crystal	space group	functional	logarithmic derivative of the magnetic moment with respect to volume	inverse volume compressibility [GPa]
TiCu2Zn3 intermetallic	P4/mmm	DFT-r2SCAN	0.77	127
MnAu6In intermetallic	C2/m	DFT-r2SCAN	0.19	128
Mn2TaSe6 (manganese tantalum selenide)	C2/m	r2SCAN+rVV10	0.21	32.1
Co2Rh3 intermetallic	C2/m	DFT-r2SCAN	2.06	215
La2Ni3RuSb4	P-4m2	DFT-r2SCAN	1.85	108
CuMn2Se2S2	F-43m	DFT-r2SCAN	0.81	78.1
BaLa2FeN4 (barium lanthanum iron nitride)	Cmcm	DFT-r2SCAN	0.52	98.3
Zr2Co5GaB2 (zirconium cobalt gallium boride)	P4/mbm	DFT-r2SCAN	6.71	192
ZnCr3(SO4)6	R3	r2SCAN+U	0.26	59.0
TiAuIn2 intermetallic	P4/mmm	DFT-r2SCAN	6.79	95.6
NbV2MoTe8	Pmm2	r2SCAN+rVV10	1.90	26.9
Sc5ZnIn4	P4/mmm	DFT-r2SCAN	0.32	73.0
Zr3CrAl3Ge2 (zirconium chromium aluminum germanide)	P-62m	DFT-r2SCAN	1.71	123
TiNbMoCo intermetallic	F-43m	DFT-r2SCAN	2.27	186
Zr2MnPd intermetallic	P4/mmm	DFT-r2SCAN	1.11	108
CrNi12Si3 (chromium nickel silicide)	P4/mmm	DFT-r2SCAN	3.11	229
EuRu2Ge2 (europium ruthenium germanide)	I4/mmm	DFT-r2SCAN	0.02	105
AgMgCr4Se8 (silver magnesium chromium selenide)	F-43m	DFT-r2SCAN	0.55	71.3
YCo3Sn2 intermetallic	P6/mmm	DFT-r2SCAN	1.13	112
Fe2Co4Ge2C	I4/mmm	DFT-r2SCAN	1.09	186
Ba2Rh4InSb3	P-4m2	DFT-r2SCAN	2.99	93.2
Ni3Pd	P63/mmc	DFT-r2SCAN	1.01	195
In4SbS8	Cm	r2SCAN+rVV10	0.13	27.3
Nb2VFe3 intermetallic	R-3m	DFT-r2SCAN	1.30	188
Cr3Fe intermetallic	Pm-3n	DFT-r2SCAN	3.17	99.9
Sr4GeP	P4/mmm	DFT-r2SCAN	0.59	34.2
MnCoNi4 intermetallic	Pmmm	DFT-r2SCAN	0.71	188
Mg2Co3Cu intermetallic	R-3m	DFT-r2SCAN	0.92	110
RhV2S4 (rhodium vanadium sulfide)	C2/m	DFT-r2SCAN	1.49	94.7
MnPd9In2 intermetallic	P4/mmm	DFT-r2SCAN	0.31	161
CoFeGe2O6	C2/c	r2SCAN+U	0.02	130
MgZr2Co3 intermetallic	P4/mmm	DFT-r2SCAN	1.12	104